Computed values

Formula  Symmetry  System  Functional  Remark  Result
CuGa₂Te₄  I-42m  relaxed from the Fmm2 structure  PET-OMAD-S (machine-learned potential)  -  bulk elastic modulus 35 GPa
Nb₃In  P4/mmm  -  hybrid DFT (HSE06)  -  density of states within about 0.2 eV of the Fermi energy 0.433 states/eV per atom; G_VRH 66.89 GPa; VRH Young's modulus 175.3 GPa; elastic stiffness coefficient c11 253.1 GPa; elastic stiffness coefficient c12 123.6 GPa; elastic stiffness coefficient c13 111.4 GPa
Ir₂CoAl₂  I4/mmm  -  DFT (r2SCAN)  -  density of states within about 0.2 eV of the Fermi energy 0.615 states/eV per atom; spin polarization ratio near the Fermi energy -42.51 %; max. atomic spin moment m_s 2.151 μB
Sc₃CoCu₂  P4/mmm  -  PBEsol+SOC  -  density of states within about 0.2 eV of the Fermi energy 0.743 states/eV per atom; max. atomic spin moment m_s 0.376 μB; maximum absolute m_orb over all atomic sites 0.024 μB
Zr₃Ti₃GaBi₂  P-62m  (0001) plane strained biaxially by +2.4%  DFT (r2SCAN)  -  density of states within about 0.2 eV of the Fermi energy 0.386 states/eV per atom; strain energy 14.36 meV/atom; ⟨σ_∥⟩ (tension positive) 4.570 GPa
Cs₆OSe₂  P-3m1  keeping the Rb₆OSe₂ lattice  MS2  -  calculated band gap 2.65 eV
BiSbTe3  R3m  -  DFT (PBEsol)  doubtful: it relaxed to a cell whose proportions differ from the given one's by over 8%  formation energy from the elements 0.00 eV per atom
vacancy-ordered double perovskite potassium chlorostannate  Fm-3m  (001) biaxial strain, ε_∥ = +2%, ε_⊥ = 0  DFT (LDA)  -  strain energy 3.012 meV/atom; ⟨σ_∥⟩ (tension positive) 0.893 GPa